DFT results

## Zn2Co2CuO5 in Amm2
DFT (r2SCAN) results
enthalpy of formation: -0.9 eV per atom

## Nb2Ti3N5 in No. 187
PET-OMat-S (machine-learned potential) results
enthalpy of formation: -1.4 eV per atom

## ordered Hg0.75Zn0.25Se0.5Te0.5 in No. 160
PET-OMat-S (machine-learned potential) results
enthalpy of formation: -0.2 eV per atom

## Cd5BeSSe5 in No. 156
DFT (LDA) results
enthalpy of formation: -0.5 eV per atom

## FeRh2Al4 in No. 139
MACE-MPA-0 (machine-learned potential) results
enthalpy of formation: -0.7 eV per atom

## ScAuP2Se6 in No. 163
rev-vdW-DF2 results
enthalpy of formation: -0.4 eV per atom

## CdPb4SeTe4 in No. 44
DFT-PBEsol results
enthalpy of formation: -0.4 eV per atom

## Fr3RbAg4 in No. 47
r²SCAN+SOC results
enthalpy of formation: 0.2 eV per atom

## PdCu4Ga in F-43m
DFT (r2SCAN) results
enthalpy of formation: 0.0 eV per atom

## TaNbReS6 in No. 8
r²SCAN+D3(BJ) results
enthalpy of formation: -1.0 eV per atom

## KYNb2O6 in No. 121
SevenNet-l3i5 (machine-learned potential) results
enthalpy of formation: -2.6 eV per atom

## ZrNbCoSi2 in No. 119
DFT (LDA) results
remark: doubtful: it includes the strain energy of another functional's geometry
enthalpy of formation: -0.5 eV per atom

## ordered Hf0.75Ti0.25Se1.75Te0.25 in No. 156
hybrid DFT (HSE06) results
remark: doubtful: it includes the strain energy of another functional's geometry
enthalpy of formation: -1.4 eV per atom

## TaNb6WC4 in No. 156
DFT (LDA) results
remark: doubtful: it includes the strain energy of another functional's geometry
enthalpy of formation: -0.5 eV per atom

## LaWO4 in No. 65
DFT (r2SCAN) results
enthalpy of formation: -2.7 eV per atom

## VNi3Se4 in P-42m
DFT (r2SCAN) results
enthalpy of formation: -0.4 eV per atom